2H-WSe2 [P63/mmc, no. 194], -1.2% biaxial strain in the (0001) plane by optB88-vdW → lowest optical phonon at the zone centre (negative if imaginary) 21.70 cm⁻¹
Bi1 Nb1 O4 [P-1, no. 2] by PBEsol → lowest optical phonon at the zone centre (negative if imaginary) 48.17 cm⁻¹, mean electronic relative permittivity 6.597, long-wavelength refractive index (mean over directions) 2.568
α-Zr, -1.5% biaxial strain in the (10-10) plane by PBE → lowest optical phonon at the zone centre (negative if imaginary) 73.14 cm⁻¹
Ruddlesden-Popper Sr2TiO4 [I4/mmm, no. 139], -1.5% biaxial strain in the (100) plane by r2SCAN (remark: doubtful) → lowest optical phonon at the zone centre (negative if imaginary) 110.0 cm⁻¹
F12 Hf1 K2 W1 [Cmmm, no. 65] by PET-MAD-S 1.6 (machine-learned potential) → lowest optical phonon at the zone centre (negative if imaginary) -39.02 cm⁻¹
h-BN [P63/mmc], -0.8% uniaxial strain along [11-20] by rev-vdW-DF2 → lowest optical phonon at the zone centre (negative if imaginary) 34.69 cm⁻¹
anatase (TiO2), -3% biaxial strain in the (100) plane by r2SCAN → lowest optical phonon at the zone centre (negative if imaginary) 86.05 cm⁻¹
Pt3Zn3AlIn [Amm2] by MACE-MPA-0 (machine-learned potential) → lowest optical phonon at the zone centre (negative if imaginary) 42.35 cm⁻¹
ordered Ge2.5Si0.5N4 [I-4, no. 82] by PET-OMat-S (machine-learned potential) → lowest optical phonon at the zone centre (negative if imaginary) 153.4 cm⁻¹
ordered Si0.5Ge0.5 [P3m1, no. 156], +2% uniaxial strain along [0001], other dimensions held by GFN1-xTB (tight binding) → lowest optical phonon at the zone centre (negative if imaginary) 57.43 cm⁻¹
C2 Hf3 N3 Zr2 [Cm, no. 8] by PET-OMAD-S (machine-learned potential) → lowest optical phonon at the zone centre (negative if imaginary) 121.3 cm⁻¹
ordered Mg0.5Zn0.5Te [P-4m2, no. 115] by MACE-MPA-0 (machine-learned potential) → lowest optical phonon at the zone centre (negative if imaginary) 51.00 cm⁻¹